We ran r²SCAN on interstitial Pt diffusion in Ta<sub>2</sub>AlC (P6<sub>3</sub>/mmc, hexagonal) and found that its local magnetic moment on Pt in the transition state is 0 Bohr magnetons, its relaxation volume at the saddle point is 14.4 Å^3, its nearest platinum-aluminum distance at the transition state is 2.30 Å and its nearest platinum-tantalum distance at the transition state is 2.58 Å.